DFT results

the gas-phase dissociative ionization e⁻ + SiH2ClBr → SiHClBr⁺ + H + 2 e⁻
functional: B2GP-PLYP-D3(BJ)//ωB97X-D3(BJ)
remark: not checked against measurements
reaction threshold energy from thermochemistry at 0 K: 11.42 eV

gas-phase ion-pair formation e⁻ + GaMe(nBu) → Ga(nBu)⁺ + CH3⁻ + e⁻
functional: r2SCAN-D4//ωB97X-D3(BJ)
remark: not checked against measurements
reaction threshold energy from thermochemistry at 0 K: 8.65 eV

gas-phase dissociative ionization e⁻ + BCl2(StBu) → BCl(StBu)⁺ + Cl + 2 e⁻
functional: B2GP-PLYP-D3(BJ)//ωB97X-D3(BJ)
remark: not checked against measurements
reaction threshold energy from thermochemistry at 0 K: 11.27 eV

e + RuF2(NH2) → F + RuF(NH2)+ + 2e (dissociative ionization, gas phase)
functional: ωB97M-V//ωB97X-D3(BJ)
remark: not checked against measurements; a ground state's spin is unsure
reaction threshold energy from thermochemistry at 0 K: 12.69 eV

the gas-phase ion-pair formation e⁻ + H2O2 → HO2⁺ + H⁻ + e⁻, parent molecule: hydrogen peroxide
functional: ωB97M-V//ωB97X-D3(BJ)
remark: not checked against measurements
reaction threshold energy from thermochemistry at 0 K: 14.05 eV

dissociative ionization of gaseous C2H5Cl to CH2Cl⁺ + CH3 + 2e⁻ by electron impact, parent molecule: chloroethane
functional: CCSD(T)//ωB97X-D3(BJ)
reaction threshold energy from thermochemistry at 0 K: 12.46 eV

electron-impact ion-pair formation from gas-phase Sb(NH2)3 yielding Sb(NH2)2⁺ and NH2⁻
functional: ωB97M-V//ωB97X-D3(BJ)
remark: not checked against measurements
reaction threshold energy from thermochemistry at 0 K: 8.67 eV

electron-induced dipolar dissociation of gaseous SeCl3 into Cl⁻ and SeCl2⁺
functional: PBE0-D3(BJ)//ωB97X-D3(BJ)
remark: not checked against measurements
reaction threshold energy from thermochemistry at 0 K: 6.90 eV

electron-induced heterolytic dissociation Ru(C6H6)(C4H6) → Ru(C4H6)⁻ + C6H6⁺ in the gas phase, ligand: butadiene
functional: B2GP-PLYP-D3(BJ)//ωB97X-D3(BJ)
remark: not checked against measurements
reaction threshold energy from thermochemistry at 0 K: 12.24 eV

the gas-phase ion-pair formation e⁻ + InF3 → InF2⁺ + F⁻ + e⁻
functional: PBE0-D3(BJ)//ωB97X-D3(BJ)
remark: not checked against measurements
reaction threshold energy from thermochemistry at 0 K: 10.00 eV

the gas-phase dissociative ionization e⁻ + SnMe2(tBu) → SnMe(tBu)⁺ + CH3 + 2 e⁻
functional: r2SCAN-D4//ωB97X-D3(BJ)
remark: not checked against measurements
reaction threshold energy from thermochemistry at 0 K: 8.62 eV

gas-phase dissociative ionization e⁻ + AlH(vinyl) → AlH + C2H3⁺ + 2 e⁻
functional: PBE0-D3(BJ)//ωB97X-D3(BJ)
remark: not checked against measurements
reaction threshold energy from thermochemistry at 0 K: 11.11 eV

dissociative electron capture by gaseous P(SiH3)3 to form the P(SiH3)2⁻ anion and neutral SiH3
functional: ωB97M-V//ωB97X-D3(BJ)
remark: not checked against measurements
reaction threshold energy from thermochemistry at 0 K: 0.85 eV

gas-phase dissociative electron attachment e⁻ + nPrCHO → CH3CH2CH2CO⁻ + H, parent molecule: butanal
functional: B2GP-PLYP-D3(BJ)//ωB97X-D3(BJ)
remark: not checked against measurements
reaction threshold energy from thermochemistry at 0 K: 3.36 eV

H⁻ production by DEA to gas-phase SiHBr3 with SiBr3 as the neutral fragment
functional: CCSD(T)//ωB97X-D3(BJ)
remark: not checked against measurements
reaction threshold energy from thermochemistry at 0 K: 3.04 eV

gas-phase ion-pair formation e⁻ + Sn(iPr)(NMe2) → Sn(iPr)⁺ + NMe2⁻ + e⁻
functional: B2GP-PLYP-D3(BJ)//ωB97X-D3(BJ)
remark: not checked against measurements
reaction threshold energy from thermochemistry at 0 K: 8.88 eV

dissociative electron capture by gaseous HfCl2(OH) to form the HfCl2⁻ anion and neutral OH
functional: B2GP-PLYP-D3(BJ)//ωB97X-D3(BJ)
remark: not checked against measurements
reaction threshold energy from thermochemistry at 0 K: 4.38 eV

gas-phase ion-pair formation e⁻ + Ru(acac)(CO) → Ru(acac)⁻ + CO⁺ + e⁻, acac: acetylacetonato
functional: ωB97M-V//ωB97X-D3(BJ)
remark: not checked against measurements
reaction threshold energy from thermochemistry at 0 K: 15.92 eV

the gas-phase dissociative electron attachment e⁻ + SiBr → Si⁻ + Br
functional: PBE0-D3(BJ)//ωB97X-D3(BJ)
remark: not checked against measurements
reaction threshold energy from thermochemistry at 0 K: 2.36 eV

e + WCl(NH2) → Cl + W(NH2)+ + 2e (dissociative ionization, gas phase)
functional: CCSD(T)//ωB97X-D3(BJ)
remark: not checked against measurements; a ground state's spin is unsure
reaction threshold energy from thermochemistry at 0 K: 11.41 eV

electron-induced dipolar dissociation of gaseous MoOBr4 into Br⁻ and MoOBr3⁺
functional: PBE0-D3(BJ)//ωB97X-D3(BJ)
remark: not checked against measurements
reaction threshold energy from thermochemistry at 0 K: 6.46 eV

the gas-phase dissociative ionization e⁻ + AlMe2(NMe2) → AlMe2 + NMe2⁺ + 2 e⁻
functional: B2GP-PLYP-D3(BJ)//ωB97X-D3(BJ)
remark: not checked against measurements; a ground state's spin is unsure; the ion is taken intact, though it has a lower isomer
reaction threshold energy from thermochemistry at 0 K: 12.88 eV

electron-induced dipolar dissociation of gaseous Ru(O)H into O⁻ and RuH⁺
functional: ωB97M-V//ωB97X-D3(BJ)
remark: not checked against measurements; a ground state's spin is unsure
reaction threshold energy from thermochemistry at 0 K: 11.47 eV

gas-phase dissociative electron attachment e⁻ + BBr3(SMe2) → BBr3⁻ + Me2S
functional: PBE0-D3(BJ)//ωB97X-D3(BJ)
remark: not checked against measurements
reaction threshold energy from thermochemistry at 0 K: -0.04 eV